Calculated properties

aqueous [Ba(C₂O₄)(H₂O)₈] complex, tricapped trigonal prismatic, singlet, ligand bound by 1 carboxyl O; ligand, in any protonation state: oxalate; ωB97M-V/SMD//B3LYP-D4 with 12 explicit outer waters; net IAO charge on the outer-sphere waters 0.05 e
decomposition of surface-bound Ru(C₂H₄)F₄ to surface-bound RuF₄ and C₂H₄ on aluminum-terminated RuAl(100); harmonic transition-state theory on r²SCAN+rVV10//rev-vdW-DF2 (remark: the same calculation in rev-vdW-DF2 missed its lab check on barriers; only an estimate, as no saddle converged); log10 of the forward rate constant in s⁻¹ at 200 °C 2.7; log10 of the forward rate constant in s⁻¹ at 300 °C 4.9; log10 of the forward rate constant in s⁻¹ at 400 °C 6.4; log10 of the backward rate constant in site⁻¹ s⁻¹ at 300 °C and unit coverages 9.4